Computed values

CsCu₃Se₂ in C2/m
functional: r2SCAN+rVV10
bulk modulus: 45 GPa

PdCu2Te in I4/mmm, (001) surface
functional: r2SCAN meta-GGA
E_vac − EF: 4.69 eV